Task: estimate the hybrid DFT (HSE06) result for BaSrPb4O6 (Amm2) (on the lattice of BaSrSn4O6).
Answer: average nearest-neighbor distance 2.245 Å and mean Pb-site bond distance (CN = 3) 2.190 Å

Task: estimate the DFT-PBEsol result for cinnabar CdTe (+3% [11-20]/[1-100] shear strain).
Answer: average nearest-neighbor distance 2.820 Å, shortest Cd nearest-neighbour distance 2.817 Å and maximum first-shell bond length around cadmium 2.840 Å

Q: What does DFT (r2SCAN) give for rock-salt InAs (Fm-3m) (on the lattice of InP)?
A: The average nearest-neighbor distance is 2.748 Å and the mean As-site bond distance (CN = 6) is 2.748 Å.

Task: estimate the DFT (r2SCAN) result for zinc gallium aluminum oxide (Zn$_4$GaAlO$_7$) (P6$_3$/mmc) (lattice parameters set to Zn$_4$InAlO$_7$ values).
Answer: average nearest-neighbor distance 1.971 Å and mean Ga-site bond distance (CN = 6) 2.105 Å